Calculated properties

| compound | system | functional | remark | Au 4f7/2 core-level binding energy relative to EF (calibrated against one experimental peak) [eV] | Au 4f7/2 BE shift from the substrate signal [eV] |
|---|---|---|---|---|---|
| adsorbate-free Au(111) | surface Au atom (bonded to 9 Au, and to C of the adsorbate; 0.2 Å above the adsorbate-free surface's top heavy atom) beside the adsorbed product of the step AlMe3 → AlMe2* + Me*, coverage 0.86 per nm² | PBEsol ΔSCF on r2SCAN+rVV10 geometries | its lab check passed, but had no case like this; the real surface's full reconstruction is left out; the product may have lower forms | 83.93 | -0.01 |